DFT results

Formula & Symmetry & Functional & Remark & Formation energy from the elements [eV atom⁻¹] & experimental value \\
\hline
ordered Cd0.5Hg0.5Te & P3m1, trigonal & LDA & doubtful: it includes the strain energy of another functional's geometry & -0.20 & - \\
ScN (scandium nitride) & P-6m2, hexagonal & HSE06 & - & -1.54 & ScN (Fm-3m): formation enthalpy = -75 kcal/mol (298 K) \\
ordered ZnS0.5Se0.25Te0.25 & P-4m2, tetragonal & LDA & - & -0.60 & - \\
Au2GeSe3 & Imm2, orthorhombic & PET-MAD-S 1.6 (machine-learned potential) & - & -0.04 & - \\
WRuIr2 & I-4m2, tetragonal & RPA@r²SCAN & - & -0.20 & - \\
V2MoRu & Fm-3m, cubic & rSCAN & - & -0.31 & - \\
YVO4 & P4/nbm & r2SCAN & - & -3.26 & - \\
KRbLaYTe3S & Pm & r²SCAN+rVV10 & - & -1.82 & - \\
MgHg3S3Te & Pmn21 & r²SCAN+SOC & - & -0.54 & - \\
RbCsMgBr3Cl & Imm2, orthorhombic & vdW-DF2 & - & -2.19 & - \\
CaZrIr & P4/nmm, tetragonal & rev-vdW-DF2 & doubtful: it includes the strain energy of another functional's geometry & -0.54 & - \\
CdZr2N & R3m, rhombohedral & HSE06 & doubtful: it includes the strain energy of another functional's geometry & -1.03 & - \\
Li3Au3HF5 & Cm, monoclinic & r2SCAN & - & -1.76 & - \\
Au3Zn2 & I4/mmm, tetragonal & mBEEF & doubtful: it includes the strain energy of another functional's geometry & -0.21 & - \\
V3Si5Ge & C2, monoclinic & MACE-MPA-0 (machine-learned potential) & - & -0.42 & - \\
CaCdHgF6 & Imm2, orthorhombic & HSE06 & doubtful: it includes the strain energy of another functional's geometry & -2.63 & - \\
CaTiAu2Ge & I-4m2, tetragonal & optB88-vdW & - & -0.54 & - \\
MoPt2S6 & C2/m, monoclinic & r²SCAN+rVV10 & - & -0.51 & - \\
Ba2SrGa2AsP3 & Cm, monoclinic & r2SCAN & - & -1.03 & - \\
Mo2Ge & P-31m, trigonal & MS-PBEl & doubtful: it relaxed to a cell whose proportions differ from the given one's by over 8% & 0.42 & - \\
Ag2SiSe2Te & Cmc2_1, orthorhombic & LDA & - & -0.13 & - \\
TiSSe & Pmn2_1, orthorhombic & rev-vdW-DF2 & doubtful: it includes the strain energy of another functional's geometry & -1.30 & - \\
PtPd2Al & Fmmm & PET-MAD-S 1.6 (machine-learned potential) & - & -0.69 & - \\
ZnIn2TiO6 & R3 & MACE-MPA-0 (machine-learned potential) & - & -2.08 & - \\
Mg2VO4 & C2/m, monoclinic & r2SCAN & - & -2.73 & - \\
RbScTe2 & P6_3/mmc, hexagonal & LDA & - & -1.28 & - \\
AgSnSb & F-43m, cubic & vdW-DF2 & - & 0.11 & - \\
ZrV4Mo & F-43m, cubic & RPA@r²SCAN & - & 0.00 & - \\
ordered Cs1.5Rb0.5CuAs0.5P0.5 & Pm, monoclinic & r²SCAN+D3(BJ) & doubtful: it includes the strain energy of another functional's geometry & -0.40 & - \\
Ca3Cd2P4 & C2/m, monoclinic & HSE06 & - & -0.85 & - \\
MnFeAl3 & Cmcm, orthorhombic & PET-OMat-S (machine-learned potential) & - & -0.26 & - \\
WNi2 & Immm, orthorhombic & LAK & doubtful: it includes the strain energy of another functional's geometry & 0.09 & - \\